| formula | space group | case | method | remark | result |
|---|---|---|---|---|---|
| SrSiAs2O8 | C2/m | (100) surface, 11.8 Å film | PBEsol | - | γ_surf 1.86 J/m2 |
| Al2Hf6N | Fm-3m, no. 225 | - | r2SCAN | - | N(E) within ~0.2 eV of EF 0.857 states/eV per atom |
| AuClCsRb | R3m, no. 160 | - | MS0 | doubtful: it includes the strain energy of another functional's geometry | formation energy from the elements -1.15 eV atom⁻¹ |
| AlAu2Ti (110) | Fm-3m, no. 225 | film thickness 6.8 Å | PBEsol | - | N(E) within ~0.2 eV of EF 0.939 states/eV per atom |
| FeCo3Pd3 | Imm2 | (010) surface, 3.5 Å film | PBEsol | - | γ_surf 2.30 J/m2 |
| Ca2Pt4CuGe3 | P-4m2 | neutral Ge vacancy (5-fold site), 30-atom cell | AM05 | - | N(E) within ~0.4 eV of EF 0.481 states/eV per atom |
| Ac2H4S | R-3m, no. 166 | V_Ac[0] defect, 49 atoms per supercell | DD-r2SCANH | doubtful | computed maximum gap around the Fermi energy 1.592 eV |
| Ba2Ga3Si | P-6m2, no. 187 | Al_Si defect, 1 out of 4 | PBEsol | - | substitution energy E_sub 0.31 eV |